Calculated properties

Crystal & System & Method & Remark & Result \\
\hline
W(CO)6 adsorbed on amorphous SiO2 with 4.1 OH per nm² & coverage 0.69 per nm², intact & r2SCAN+rVV10 & this method missed its lab check; one small patch, and a learned potential made the glass; the surface is metastable, as it has a lower form & adsorbate binding energy E$_{b}$ (more negative = stronger binding) -0.77 eV \\
C_i near the SiO$_{2}$/4H-SiC interface on the polar c-plane faces & 4.2 Å into the 4H-SiC from interface 1, the Si face, (0001), of 4H-SiC against SiO2, bonded to 1 C + 2 Si at charge +2, bonded to 1 C + 3 Si at charge -2 & HSE06 & one site in one model; a lower state of another sort isn't counted; this method missed its lab check & ε$_{vert}$(+1 → 0) − E$_{VBM}$ of 4H-SiC 2.04 eV; energy gained by relaxing the defect in charge state 0 from the geometry of charge state +1 0.53 eV; ε$_{vert}$(0 → +1) − E$_{VBM}$ of 4H-SiC 1.03 eV; energy gained by relaxing the defect in charge state +1 from the geometry of charge state 0 0.49 eV; mass-weighted distortion ΔQ (+1/0) 1.0 amu^½ Å \\